Simulation summary

amorphous InGaZnO4, O atom (bonded to 2 In, 1 Ga and 1 Zn; to 1 In, 1 Ga and 1 Zn without the defect; 2.78 Å from the defect) at an O vacancy holding two H (charge 0; as two H on metals; the missing O was bonded to 3 In and 1 Zn; nearest metals In at 2.1 Å, In at 2.3 Å, Zn at 2.3 Å, In at 2.4 Å and Zn at 2.9 Å) by LAK on r²SCAN geometries (remark: such values missed their lab check; a learned potential made the glass; includes a lasting rearrangement of the glass) -> ¹⁷O QCC (C_Q) -1.86 MHz
single C-for-Ni substitution (site depth 0.7 Å) in Ni-terminated δ-Ni$_{2}$Si(100), cell edges b₀ < a₀ < c₀, C sits off the site in the optimized structure by r²SCAN+rVV10 on rescaled rev-vdW-DF2 geometries (remark: the same calculation in rev-vdW-DF2 missed its lab check on pure metals) -> segregation energy E$_{seg}$ with respect to the same type of site at a depth of 3.8 Å (negative if this site is favoured) -0.33 eV
aqueous-phase conversion of H$_{3}$PO$_{4}$ and SiF$_{3}$(OAs(OH)$_{2}$) to SiF$_{3}$(OP(O)(OH)$_{2}$) and As(OH)$_{3}$, 1 M in pure H2O, no dissociation, no explicit solvent waters by DLPNO-CCSD(T)/CBS//B3LYP-D4 plus ωB97M-V/SMD solvation (remark: checked against only a few measurements) -> ΔG$_{rxn}$ at 25 °C 18.4 kJ mol⁻¹
amorphous phase of In-Ga-Zn-O with 2:2:1 cation stoichiometry, O atom (bonded to 3 In; 2.97 Å from the defect) at interstitial H (charge -1; as a hydroxyl; nearest metals In at 2.6 Å, In at 2.6 Å, In at 2.7 Å, Ga at 2.8 Å and In at 2.8 Å) by LAK on r²SCAN geometries (remark: such values missed their lab check; a learned potential made the glass; it may ionize in a larger cell; metals trap two of the electrons, and in HSE06 such forms are almost never as stable as charge +1) -> ¹⁷O QCC (C_Q) 3.85 MHz